According to r2SCAN+rVV10, Sr2Hf3O8 [C2/m] has a K0 of 122 GPa.

At the r2SCAN+rVV10 level, Bi₂Sb₂Te₃ [R3̄m] shows a K0 of 33 GPa.

At the r2SCAN+rVV10 level, Pt2Te [P63/mmc] shows a K0 of 171 GPa.

At the r²SCAN level, MgSb₂O₆ [P3̄1m] shows a K0 of 129 GPa.

At the r²SCAN level, MgPtZn [Cmcm] shows a K0 of 102 GPa.

At the PBEsol level, InSnO₂ [R3̄m] shows a K0 of 116 GPa.

At the r²SCAN level, Sr₂Mg₁₂Pt₇ [P6̄] shows a K0 of 75 GPa.

At the r²SCAN level, Nd₃B₂N₄ [Immm] shows a K0 of 157 GPa.